gas-phase dissociative electron attachment e⁻ + W(CO)4(PMe3) → W(CO)4⁻ + PMe3 by B2GP-PLYP-D3(BJ)//ωB97X-D3(BJ) (remark: not checked against measurements) → thermochemical threshold energy at 0 K 0.47 eV
TaSi2 in P6_222, no. 180, vacancy-mediated migration of Cr, Ta-site substitutional–vacancy pair, vacancy also on the Ta site by optB86b-vdW on r2SCAN geometries → magnetic moment of Cr (at the transition state) 0 μB
MnCl2 (10-14), reaction Mn(CF3COO)* + Cl* → Mn vacancy + MnCl(CF3COO)(g) at a top Mn atom (originally bonded to 5 Cl), periodic surface cell, 1.58 nm² in area by HSE06-D3(BJ)//r2SCAN+rVV10 (remark: not checked against measurements) → desorption energy of the etch product 2.97 eV
aqueous conversion of [Bi(CH3N5)(OH)2(H2O)3]⁺ (distorted octahedral, singlet, ligand bound by 1 ring N, protonated at ring N) to [Bi(CH3N5)(OH)2(H2O)]⁺ (seesaw, singlet, ligand bound by 1 ring N, protonated at ring N), balanced by liquid water; ligand, in any protonation state: 5-aminotetrazolate by PBE0-D3(BJ)/SMD//B3LYP-D4 with no outer waters (remark: not checked against measurements) → standard Gibbs energy change at 25 °C -17.0 kJ/mol
Cu in Fm-3m, no. 225, decohesion at a (100) layer of sulfur atoms substituting for copper, sulfur sheet concentration 3.92/nm², equivalent to 1 in every 4 primitive planar cells, neutral supercell, split at an interlayer distance of 1.79 Å by r2SCAN+rVV10 on r2SCAN geometries (remark: not checked against measurements) → relaxed work of separation (both faces together) 3.14 J/m²
trimethylsilylated α-cristobalite SiO2(101) (2.4 OSiMe3/nm², 2.4 OH/nm²), O atom (in a molecule with no bond to the surface; bonded to C and Si; one of 3 alike) of intact adsorbed (3-aminopropyl)triethoxysilane, adsorbate coverage of 0.61 per nm² by r2SCAN on r2SCAN+rVV10 geometries (remark: one of several forms of this termination) → Bader charge of O (ground state) -1.39 e, Bader charge of O (with the core hole, counting its charge) -0.78 e, adsorbate's gain of Bader electrons with the core hole (which overstates the charge transfer) 0.06, range of the initial-state O 1s shifts over the like atoms (highest less lowest) 0.09 eV
H-passivated Ge(110), reaction Si2H6(g) + H* → Si2H5* + H2(g) (exchange with a surface group; the molecule's Si atom gives one of its own H atoms to the leaving group, and takes the surface's) at a surface Ge atom, slab model with a 1.36 nm² lateral cell by ωB97M-V//r2SCAN+rVV10 with a CCSD(T) cluster correction (remark: not checked against measurements) → adsorption energy before reaction (negative if bound) -0.28 eV, reaction energy (from the separated reactants to the separated products) -0.41 eV, reaction energy (from the separated reactants to the adsorbed products, before desorption) -0.44 eV, desorption energy of the gaseous product 0.03 eV
rutile GeO2 in P42/mnm, Zn on Ge's site, charge +1, spin 3/2, about C2h symmetry, nucleus: Ge with 6 O at 1.82 to 1.93 Å, 1.93 Å from the atom with the most spin, mean of 2 alike by r2SCAN on HSE06 geometries (remark: the isotropic part lacks core polarization) → isotropic ⁷³Ge hyperfine coupling a 5.00 MHz, axial ⁷³Ge hyperfine coupling b (A∥ = a + 2b) -0.08 MHz
cubic Y2O3 in Ia-3, no. 206, Y-site Al paired with Y-site Ca, defect charge -1, C1 point symmetry by RPBE at r2SCAN's lattice → mean distance from Al to 4 O neighbours (for the defect's Al) 1.872 Å
alpha-Al2O3 in R-3c, Mo on Al's site, charge +2, spin 1/2, about C1 symmetry, nucleus: Al with 6 O at 1.84 to 1.96 Å, 3.32 Å from the atom with the most spin by PBEsol on HSE06 geometries (remark: the isotropic part lacks core polarization) → isotropic ²⁷Al hyperfine coupling a 20.1 MHz, axial ²⁷Al hyperfine coupling b (A∥ = a + 2b) 1.71 MHz
a single H adatom on bare TaC(100) by transition-state theory on r2SCAN+rVV10 (remark: this method missed its lab check on barriers) → rate per path of hopping in the easiest direction (25 °C) 3.5 s⁻¹, rate per path of hopping in the easiest direction (100 °C) 1100 s⁻¹, rate per path of hopping in the easiest direction (250 °C) 850000 s⁻¹, rate per path of hopping in the easiest direction (400 °C) 3.4e+07 s⁻¹
polar Pca2₁ phase of Hf0.75Zr0.25O2 with 12.5 cat.% Ga and compensating vacancies on 3.12% of O sites, fully relaxed at zero stress, one Hf21Zr7Ga4O62 special quasirandom structure, uniform switching path that exchanges the polar and spacer layers by LDA (remark: the same calculation in r2SCAN+rVV10 missed its lab check; real films switch at far lower fields) → intrinsic coercive field from the path's steepest slope (forward) 9.5 MV/cm, intrinsic coercive field from the path's steepest slope (backward) 6.0 MV/cm
a 2-atom Pd cluster on bare InP(110), lowest form found, including any reaction with the surface by HSE06+D3(BJ)//r2SCAN+rVV10 (remark: the same calculation in r2SCAN+rVV10 missed its lab check; an atom lies within the surface; it reacts with the surface, and a lower structure may well be missing) → binding energy per atom against free atoms (positive if bound) 3.51 eV
thermal (plasma-free) ALD of W on W(110), W(CO)6 + H2 chemistry, doses: 10 Pa for 2 s then 100 Pa for 10 s, with 5 s purges by a mean-field microkinetic model on optB88-vdW//rev-vdW-DF2 (worse than guessing on published processes) (remark: this model missed its lab check; the model has no sink for the precursor's carbon, so any that stays limits growth; no growth of W; that may be false, as this functional puts deposition too far uphill) → net W growth per cycle (200 °C) 0.00 atoms/nm²
ordered Hf0.5Zr0.5O2 in Pc, no. 7, Zr-site Al paired with Zr-site Y, polar orthorhombic phase, Hf and Zr in alternate (001) planes, charge -1, spin 1/2, about C1 symmetry, nucleus: Y with 8 O at 2.14 to 3.04 Å, part of the defect, 2.58 Å from the atom with the most spin by DD-PBE0 on HSE06 geometries (remark: this charge is never the stable one) → net spin on the atom (in its Voronoi cell) 0.001 electrons
gas-phase insertion Mo((CH3)3CN)2Cl2 + SiCl2 → Mo((CH3)3CN)2(SiCl3)Cl by ωB97X-D3(BJ) → Mo-Cl distance (reacting bond in the first reactant) 2.29 Å, Mo-Cl Mayer bond order (reacting bond in the first reactant) 0.93, Hirshfeld charge on the Mo in the first reactant 0.70 e
m-ZrO2, Zr-site Ir, total spin moment of 1 μB in the -2 charge state and 0 μB in the -3 charge state by r2SCAN (remark: one charge is never the lowest (negative U); this method missed its lab check) → transition level above valence band (-2/-3) 3.12 eV, transition level below conduction band (-2/-3) 1.03 eV
aqueous-phase H2SO5 oxidation of the Si(SiH3)2F-SiH3 cluster model of Si at its Si-Si bond, 3 extra explicit H2O, preassociated etchant at 1 mol/L, multistep oxidation by B3LYP-D4/C-PCM (remark: this method missed its lab check) → Gibbs energy rise at 25 °C (between the two points that set ωB97M-V's barrier) 94.9 kJ/mol
amorphous indium gallium zinc oxide with an atomic ratio of In:Ga:Zn = 3:2:1, O atom (bonded to 1 In, 1 Ga and 2 Zn; 2.83 Å from the defect) at interstitial H (charge +1; as a hydroxyl; nearest metals Ga at 2.4 Å, Zn at 2.5 Å, Ga at 2.8 Å, Zn at 2.9 Å and Ga at 3.1 Å) by LAK on r2SCAN geometries (remark: such values missed their lab check; a learned potential made the glass) → quadrupole coupling C_Q of ¹⁷O 1.21 MHz
substitutional F at the O site in amorphous InGaZnO4 quenched at 3 K/ps, first coordination shell of the O site before defect formation: Zn 2.02 Å, In 2.07 Å, Zn 2.10 Å, In 2.12 Å by DD-PBE0 (remark: a learned potential made the glass; not checked against measurements; one site in one model; one of its charges may have a lower form; the ion has left its site, so it's more like an interstitial near a neutral vacancy; includes a lasting rearrangement of the glass) → transition level below conduction band (+1/-1) -0.41 eV
oxygen vacancy with incorporated nitrogen near the interface between amorphous SiO2 and the amorphous InGaZnO4 beneath it, 3.1 Å into the a-InGaZnO4 from interface 2 by HSE06 (remark: one site in one model) → net spin moment (charge state 0) 1 μB, length of the N atom's shortest bond, to Zn (charge state 0) 1.953 Å, intrinsic atomic orbital (IAO) charge of the N atom (charge state 0) -0.85 e, largest Hirshfeld spin of one atom, on N (charge state 0) 0.79 μB
amorphous In-Ga-Zn oxide (In:Ga:Zn = 3:1:2), In atom (bonded to 6 O; 3.90 Å from the defect) at interstitial H (charge +1; as a hydroxyl; nearest metals Zn at 2.5 Å, In at 2.5 Å, In at 2.8 Å, In at 2.9 Å and Ga at 2.9 Å) by r2SCAN (remark: such values missed their lab check, which had only other elements; a learned potential made the glass) → quadrupole coupling C_Q of ¹¹⁵In -131 MHz, field-gradient asymmetry η 0.89
substitutional carbon defect (C_Si) near the SiO2-on-SiC interface (4H polytype, (11-20) plane), site 0.9 Å into 4H-SiC from slab interface 1 by HSE06 (remark: one site in one model; one charge is only metastable; this method missed its lab check) → transition level above valence band of 4H-SiC (+2/+1) -0.40 eV, transition level above valence band of 4H-SiC (+1/0) -0.27 eV, transition level above valence band of 4H-SiC (-1/-2) 3.42 eV
fluorinated monoclinic HfO2(-111), with 18.3 F per nm², C atom (bonded to 3 H and O) of intact adsorbed SiMe3(OMe), coverage 0.76 per nm² by PBEsol ΔSCF on r2SCAN+rVV10 geometries (remark: not checked against measurements; the surface is metastable, as it has a lower form; a bond of the surface opens) → core-level C 1s binding-energy shift (relative to C bonded to 3 H and O in gaseous SiMe3(OMe)) 1.22 eV
Ni2Si in Pnma, no. 62, vacancy-mediated migration of Pd, Ni-site species + V_Ni pair, cell setting with b < a < c by r2SCAN → Bader charge of Pd (in the lowest state) -0.55 e, magnetic moment of Pd (in the lowest state) 0 μB, relaxation volume (in the lowest state) 1.8 Å³, shortest Pd-Si distance (in the lowest state) 2.38 Å, shortest Pd-Ni distance (in the lowest state) 2.62 Å
the reaction AlH3Cl* + NiCl* → AlH2Cl* + NiHCl* on Al-terminated NiAl(100) by RPBE//rev-vdW-DF2 → activation barrier from the separately adsorbed reactants 0.68 eV
aqueous [GeCl2(OH)2]²⁻, seesaw, singlet by ωB97M-V/SMD//B3LYP-D4 with no outer waters → lowest Wiberg bond order from Ge to Cl 0.34, highest Wiberg bond order from Ge to Cl 0.35, Wiberg bond order from Ge to hydroxide 0.68
vitreous HfSiO4, reaction Si-O + CH3OH → Si-OCH3 + H-O of one molecule with one Si-O bond, one site chosen for a low-lying TS, bond length 1.6 Å, attacked Si neighbors: 4 O, leaving O neighbors: 1 Si + 1 Hf, Si–O–Hf angle: 151° by PBE0-D3(BJ) on r2SCAN+rVV10 geometries (remark: not checked against measurements; a learned potential made the glass; other bonds change too; the search is unsure in glasses with a metal) → energy of the molecule beside the bond before it reacts (relative to the free gas and the empty glass) -1.02 eV
amorphous gallium zinc oxide with an atomic Ga:Zn ratio of 1:5, O atom (bonded to 1 Ga and 2 Zn; 3.31 Å from the defect) at an O vacancy holding one H (charge -1; as H on metal; the missing O was bonded to 4 Zn; nearest metals Zn at 1.6 Å, Zn at 1.7 Å, Zn at 1.7 Å, Zn at 2.2 Å and Zn at 3.5 Å) by r2SCAN (remark: such values missed their lab check; a learned potential made the glass; metals trap two of the electrons, and in HSE06 such forms are almost never as stable as charge +1) → quadrupole coupling C_Q of ¹⁷O 3.91 MHz, field-gradient asymmetry η 0.78
reaction Al(C2H5)(Cp)* → Al(C2H5)* + (Cp)* on Al/Cu-terminated η2-CuAl(001) (axes b < c < a) by harmonic transition-state theory on rev-vdW-DF2 (remark: this method missed its lab check on barriers) → log10 of the forward rate constant in s⁻¹ (200 °C) 12.0, log10 of the forward rate constant in s⁻¹ (300 °C) 12.1, log10 of the forward rate constant in s⁻¹ (400 °C) 12.2, log10 of the backward rate constant in s⁻¹ (300 °C, per site at unit coverages) 7.8
O at the Σ7 (321)[-111] symmetric tilt grain boundary in fcc Ir, 1.21 solute atoms per nm² by r2SCAN (remark: this method missed its lab check) → segregation energy from its most stable site in bulk Ir (negative if bound) (most stable site) -1.12 eV
O vacancy near the interface of a SiO2 layer on the polar faces of Al0.25Ga0.75N, 5.8 Å from the N-face Al0.25Ga0.75N (000-1) interface (interface 2) into the amorphous SiO2, bonded to 2 Si by TASK (remark: one site in one model; a metastable level in HSE06; a nearby site is lower; a lower state of another sort isn't counted; not converged with the cell's size; the same calculation in HSE06 missed its lab check) → transition level above valence band of Al0.25Ga0.75N (+2/+1) 0.49 eV